{"compound": "clean TiN(100) surface", "system": "reaction MoOF4 → MoOF3* + F*, 1.16 nm² cell, gas at 10 Pa", "method": "transition-state theory on r2SCAN+rVV10", "remark": "this method missed its lab check on sticking probabilities", "Arrhenius activation energy of the surface reaction starting from the adsorbed state at 250 °C [eV]": 1.21, "log10(A / s⁻¹) for the reaction from the adsorbed state at 250 °C": 12.5, "common logarithm of the forward reaction rate coefficient (per second, from the adsorbed state) at 250 °C": 0.9, "log10(k_−1/s⁻¹) for the reverse step at 250 °C": -0.7, "log10 of forward reaction events per site per second at 250 °C, disregarding the reverse reaction": 0.9}
{"compound": "orthorhombic PdY", "space_group": "Cmcm", "system": "(100) top surface, current in that plane and perpendicular to [001], single crystal with fully diffuse surfaces", "method": "r2SCAN + a Boltzmann size-effect model", "remark": "not checked against measurements; its bulk resistivity comes from a calculation that missed its lab check", "ρ(295 K) of a square wire, w = h = 5 nm [μΩ·cm]": 87.3, "ρ(295 K) of a square wire, w = h = 10 nm [μΩ·cm]": 55.6, "ρ(295 K) of a square wire, w = h = 20 nm [μΩ·cm]": 40.1}